DFT results

Crystal & Space group & Theory & Formation energy [eV per atom] \\
\hline
Ba2BiSbO2Te3 & Cm & r2SCAN meta-GGA & -1.57 \\